With optB86b-vdW, we obtain for TaTiW$_{8}$ (P$\bar{1}$) (remark: doubtful: it includes the strain energy of another functional's geometry) an energy of mixing from TiW4 and TaW4 in the C2/m structure of -3.186 meV/atom.